[B2GP-PLYP-D3(BJ)//ωB97X-D3(BJ)] gas-phase dissociative electron attachment e⁻ + Y(vinyl)Cl2 → YCl2 + C2H3⁻ (remark: not checked against measurements): thermochemical onset at 0 K = 2.86 eV
[r²SCAN on r²SCAN+rVV10 geometries] non-crystalline silicon oxycarbide containing 9 atom % C but no H (simulation cell Si42C10O64), one H2 molecule, at one cell's lowest site, centred 3.05 Å from the nearest atom of the undisturbed glass, closest contact H to O 2.75 Å (remark: not checked against measurements; the glass is a bond-switching model): gas insertion energy E_ins (w.r.t. the free gas, negative for binding) = -0.03 eV
[r²SCAN+rVV10//rev-vdW-DF2] CH3N(CH2)CCH2 on Si-terminated NiSi2(111) (remark: the same calculation in rev-vdW-DF2 missed its lab check): formation energy w.r.t. CH4(g) + NH3(g) + H2(g) = 4.37 eV
[r²SCAN+rVV10] cluster of 2 Ir atoms on the bare TiC(100) surface, unreacted with the surface (remark: this method missed its lab check): energy of the heaped or upright form less the flat-lying form = 2.71 eV
[ωB97M-V//ωB97X-D3(BJ)] gaseous ZrCl2(NH2)⁺, cation of: amidodichlorozirconium: multiplicity of the most stable spin state = 1
[transition-state theory on r²SCAN+rVV10 with PBEsol's prefactor] single Ru adatom on Ta(110) with 0.25 ML Ni substituted into the top layer (remark: not checked against measurements; the slab's magnetism may be an artefact; the added element's arrangement is assumed): hopping rate per path in the easiest direction at 25 °C = 5.5e-08 s⁻¹, hopping rate per path in the easiest direction at 100 °C = 0.00051 s⁻¹, hopping rate per path in the easiest direction at 250 °C = 17 s⁻¹, hopping rate per path in the easiest direction at 400 °C = 5500 s⁻¹
[HSE06 hybrid DFT] diamond cubic Si, Al-vacancy complex, charge -2, spin 1/2, about C2h symmetry, nucleus: Si with 4 Si at 2.36 to 2.39 Å, 4.02 Å from the atom with the most spin, mean of 4 alike (remark: the isotropic part lacks core polarization): ²⁹Si A-tensor principal component of least magnitude = -4.61 MHz, ²⁹Si principal hyperfine coupling constant (intermediate in magnitude) = -4.73 MHz, silicon-29 hyperfine interaction along the principal axis of strongest coupling = -8.71 MHz
[DFT (PBEsol)] Cu in No. 225, O on an interstitial site at the 90° (edge) 1/2⟨110⟩ dislocation, Burgers vector 1/2⟨110⟩, line along ⟨112⟩, glide plane (111), one defect per 8.7 Å of line: d_NN(O) at the dislocation core = 1.95 Å, Loewdin partial charge of the oxygen atom at the dislocation core = -1.06 e, distance from the dislocation core center to the most stable site = 5.6 Å, excess Voronoi cell volume at its preferred segregation site in the solute-free core = 4.5 %
[HSE06 hybrid DFT] monoclinic ZrO2 in No. 14, Ti-on-Zr substitution, charge +2, spin 1, about C1 symmetry, nucleus: O with 3 Zr at 2.06 to 2.14 Å, 4.99 Å from the atom with the most spin (remark: a lower, rearranged state exists): a_iso(¹⁷O) = -2.87 MHz, anisotropic ¹⁷O hyperfine coupling constant b (A∥ = a + 2b) = -3.33 MHz, site spin magnetisation (Voronoi-cell integration) = 0.037 electrons, net s-electron spin within the atom's projector augmented-wave sphere = 0.001 electrons, p contribution to the site's PAW-sphere spin magnetisation = 0.034 electrons
[DD-PBE0 + transition-state theory with r²SCAN prefactors] molecular H2 at an interstitial site in a-Ga-Zn-O (Ga:Zn atomic ratio 1:1), mean over sites beside voids (remark: a learned potential made the glass; not checked against measurements): log10 hop frequency per second over the lowest barrier taking H2 to one H bonded to a metal plus a hydroxyl, charge 0, 100 °C = 3.2, log10 hop frequency per second over the lowest barrier taking H2 to one H bonded to a metal plus a hydroxyl, charge 0, 250 °C = 5.7, log10 hop frequency per second over the lowest barrier taking H2 to one H bonded to a metal plus a hydroxyl, charge 0, 400 °C = 7.0
[r2SCAN meta-GGA] B2 RuAl, Hf-on-Al substitution (remark: not checked against measurements): relaxation volume = 7.7 Å3, slope of the defect formation energy versus biaxial strain in the (001) plane (tensile positive) = -115 meV/%, dE_f/dε (uniaxial stress ∥ [100], tensile ε > 0) = -39 meV/%
[HSE06-D3(BJ)//r²SCAN+rVV10] amorphous HfO2 with 6.7×10¹⁴ OH/cm², HfCl4 adsorbed on a full inhibitor layer of acetylacetone (enol) (bound by Hacac + OH* → C5H7O2* + H2O; 3.3 per nm²), 1.19 nm² cell (remark: not checked against measurements; one patch of a glass that a learned potential made; the adsorbed precursor has a lower state, perhaps behind a barrier): molecular E_ads, negative for exothermic adsorption = -0.75 eV
[HSE06-D3(BJ)//r²SCAN+rVV10 with a CCSD(T) cluster correction] amorphous SiO2 with a surface OH concentration of 4.1 × 10¹⁴ cm⁻², etch step (*O)2Si(OH)2 + HCOOH(g) → (*O)Si(OCHO)(OH)2 + *OH (HCOOH breaking the Si-O back bond; once the site has reacted with 1 H2O), at the Si that starts bonded to O at 1.61, O at 1.63, O at 1.63 and O at 1.63 Å, whose 1.63 Å bond breaks, 1.45 nm² cell (remark: r2SCAN+rVV10 missed its lab check on barriers; one patch of a glass that a learned potential made; one site of one small amorphous model; the surface is metastable, as it has a lower form): activation barrier relative to the adsorbed reactants = 1.54 eV, ΔE‡ measured from the separated reactants = 0.70 eV, reverse activation energy = 0.67 eV
[r²SCAN+rVV10] a (001) superlattice of rutile TiO2 and ZrO2, 3 and 3 cation planes in turn, stress-free, space group Amm2, the ideal rutile cell's axes a ≤ b (remark: this method missed its lab check; the cell is polar, so this may be a frozen ferroelectric's response; undoped rutile TiO2 comes out much too soft): a-axis soft-mode frequency = 42 cm-1, polar soft-mode frequency ω_SM along b = 42 cm-1, soft-mode frequency (E ∥ c) = 107 cm-1, fractional soft-mode contribution to ε_ion along a = 0.82, soft-mode fraction of the ionic dielectric constant along b = 0.82, fraction of the c-axis ionic permittivity due to the soft mode = 0.31
[optB88-vdW//rev-vdW-DF2] SiBr2(CH3)2* → SiBr(CH3)2* + Br* on W(110) (remark: the same calculation in rev-vdW-DF2 missed its lab check; the barrier may be too low, as DFT didn't follow the whole path): E_a from the adsorbed reactant = 0.32 eV, transition-state level on the energy profile, with the gas-phase reactant as zero = -0.63 eV
[one-shot HSE06 on r²SCAN+rVV10 orbitals and geometries] free-standing rock-salt (Fm-3m) MgO(110) slab with 10 cation layers, 2×2 cell, with 5 HF taken up on each face per 50 Å² cell (remark: this method missed its lab check; some molecules are loosely bound and turn easily; sensitive to the arrangement of H; the k-mesh can miss a band edge): bulk-referenced ionization potential (average of the two surfaces) = 8.68 eV
[DD-RSH-CAM] 2H-WSe2 in No. 194, Rh-on-W substitution: nearest-neighbor Rh-Se distance (charge state +1) = 2.44 Å, off-center distance of the Rh dopant, charge state +1 = 0.25 Å, nearest-neighbor Rh-Se distance (charge state 0) = 2.45 Å, off-center distance of the Rh dopant, charge state 0 = 0.26 Å, nearest-neighbor Rh-Se distance (charge state -1) = 2.38 Å, off-center distance of the Rh dopant, charge state -1 = 0.61 Å
[harmonic transition-state theory on r²SCAN+rVV10//rev-vdW-DF2] IrCl(ad) → Ir(ad) + Cl(ad) on IrSi(011) (Si termination, b < a < c) (remark: the same calculation in rev-vdW-DF2 missed its lab check on barriers): 200 °C forward rate constant, log10(k/s⁻¹) = 8.3, 300 °C forward rate constant, log10(k/s⁻¹) = 9.0, 400 °C forward rate constant, log10(k/s⁻¹) = 9.5, 300 °C reverse rate constant per site at unit coverages, log10(k/s⁻¹) = 9.7
[PBE0-D3(BJ)/SMD//B3LYP-D4 with 12 explicit outer waters] aqueous-phase deprotonation [Ru(C3H4N2)(H2O)5]³⁺ → [Ru(C3H4N2)(OH)(H2O)4]²⁺ + H⁺, ligand, in any protonation state: imidazole (remark: the same calculation in ωB97M-V/SMD missed its lab check; the method's mean absolute error on like measurements is 2.2 log units): dissociation constant (pKa, 25 °C) = -4.3
[LC-ωPBE-D3(BJ)/SMD//B3LYP-D4 with no outer waters and a literature proton hydration energy] aqueous acid–base equilibrium [WO(C2O4)(OH)2(H2O)] ⇌ H⁺ + [WO2(C2O4)(OH)(H2O)]⁻, ligand, in any protonation state: oxalate (remark: the same calculation in ωB97M-V/SMD missed its lab check; the method's mean absolute error on like measurements is 4.1 log units): dissociation constant (pKa, 25 °C) = -3.7
[HISS] α-Al2O3 in No. 167, interstitial Au atom, net spin 1 μB at charge +2 and 0 μB at charge +1 (remark: the same atoms are lower as another defect; it has rearranged away from the named sites; such values missed their lab check): vertical photoluminescence energy for electron capture at charge +2 = 4.12 eV, vertical optical transition energy for electron ionization at q = +1 = 7.35 eV, vertical PL energy, valence band hole captured by the defect at q = +1 = 2.10 eV, vertical photoionization energy for hole emission from charge state +2 = 5.32 eV
[r²SCAN+rVV10] bare Ru(0001), reaction [C6H17N2Si]* + Hf(NEtMe)4 → NEtMe* + [C6H17N2Si]Hf(NEtMe)3* (Hf(NEtMe)4 = tetrakis(ethylmethylamido)hafnium) at a full inhibitor layer of bis(dimethylamino)dimethylsilane (bound by SiMe2(NMe2)2 → SiC6H17N2* + ½ H2; 1.9 per nm²), 1.57 nm² cell (remark: not checked against measurements; from a constrained structure, not a true saddle): transition-state energy referenced to the reactants at infinite separation = 2.39 eV, activation energy from the adsorbed state = 3.22 eV
[ωB97M-V/SMD//B3LYP-D4] second activated complex formed as water breaks the Si–N bond of Si(NH2)3-NHSi(CH3)3 (a cluster mimicking SiCN) with the help of H3PO4 in an aqueous medium, 3 further explicit waters, etchant at 1 mol/L, associative path; at this point: 2 H transfers: Wiberg bond order between the central Si and the leaving N = 0.75, central Si atomic charge (IAO) = 1.72 e, IAO partial charge of the leaving nitrogen atom = -1.15 e
[DFT-LDA] rutile TiO2 with 2 Ga for Ti and 1 O vacancy in 8 formula units, lowest arrangement found, (101) film clamped to the lattice of MoO2, space group P1, the ideal rutile cell's axes, single domain at 0 K and fixed strain (remark: the same calculation in r2SCAN+rVV10 missed its lab check; for one orientation of the dopants; undoped rutile TiO2 comes out much too soft): static relative permittivity ε_r (lowest principal value) = 50.9, intermediate principal static dielectric constant = 73.9, static dielectric constant κ along the highest-permittivity principal axis = 130
[ωB97M-V/C-PCM//B3LYP-D4] the aqueous cleavage of the Ge-Si bond of GeH2(SiH3)-SiH3 (a cluster model of SiGe) by water (helped by ethylenediamine), 3 further explicit waters, etchant at 1 mol/L, direct path with no adduct (remark: this method missed its lab check; rough, as its top isn't a saddle; ωB97M-V's barriers for Ge and SiGe are far above those from measured etch rates): free energy of activation ΔG_act (25 °C, max. rise from reactants or any prior minimum) = 149.7 kJ/mol, lg(k/s⁻¹) per bond from Eyring theory at 25 °C and c(etchant) = 1 mol/L = -13.4
[RPBE//rev-vdW-DF2] CH3CH(CH3)CH3* → CH3C(CH3)CH3* + H* on the Si-terminated tetragonal WSi2(112) surface (remark: the reactant is unbound in this method, so this means little): E_a from the adsorbed reactant = 1.64 eV
[r²SCAN+rVV10//rev-vdW-DF2] AlH(CH3)F adsorbed on Al/Ir-terminated IrAl(110) (remark: the same calculation in rev-vdW-DF2 missed its lab check on binding energies; a bond is so stretched that an adsorbate may be little more than its pieces): harmonic-oscillator adsorption free energy at 10 Pa, 200 °C = -2.26 eV, harmonic-oscillator adsorption free energy at 10 Pa, 300 °C = -1.99 eV, harmonic-oscillator adsorption free energy at 10 Pa, 400 °C = -1.72 eV
[harmonic transition-state theory on rev-vdW-DF2] the reaction Al(C2H5)2(EtCp)* → Al(C2H5)2* + (EtCp)* on Al/Ni-terminated NiAl(110) (remark: this method missed its lab check on barriers; only an estimate, as no saddle converged): 300 °C reverse rate constant per site at unit coverages, log10(k/s⁻¹) = 6.5, log10 of the fraction of gas-phase collisions with the surface that lead to reaction at 300 °C = 0.0
[DD-PBE0] N on O's site in amorphous In-Ga oxide (In:Ga = 3:1), at an O site originally bonded to Ga at 1.84 Å, Ga at 1.98 Å, In at 2.24 Å, In at 2.43 Å (remark: a learned potential made the glass; not checked against measurements, and a related check on crystals missed; one site in one model): transition level (+1/-1) below E_c = 0.60 eV, transition level (+1/-1) above E_v = 2.42 eV
[DFT (PBEsol)] Ruddlesden-Popper-type Sr2TiO4, (001) film at +1% biaxial strain, space group I4/mmm (remark: not checked against measurements): strain energy with respect to the stress-free structure = 15.6 meV per formula unit, mean in-plane stress (positive for tension) = 2.6 GPa
[rev-vdW-DF2] reaction Mo(PhMe)* + O* → Mo(cyclo[C(CH2)CHCHCHCHCH])* + OH* on Mo(110) (remark: this method puts whole depositions too far uphill): Δ_rE for separately adsorbed species = 0.37 eV
[PBE0-D3(BJ)//ωB97X-D3(BJ)] gaseous TaO2I, name: iododioxotantalum (remark: not checked against measurements; probably a little low, as the bonds to iodine come out too short): vertical electron affinity (VEA) = 2.62 eV, negative-ion vertical detachment energy = 2.98 eV